Crystal & Symmetry & Case & Functional & Remark & Ballistic conductance per width [G₀/nm] & Ballistic conductance per cross-sectional area [×10¹⁵ S/m²] & Ratio to the bulk's ballistic conductance per area & Ratio to the bulk's conductivity (at the same constant relaxation time) \\
\hline
TiSi2 & Fddd & free-standing 0.64 nm thick (001) film, with a the shortest axis and c the longest, 3 atomic layers, 300 K, current along [1-10] & RPBE on rescaled r2SCAN geometries & not checked against measurements & 4.40 & 0.528 & 0.862 & 0.385 \\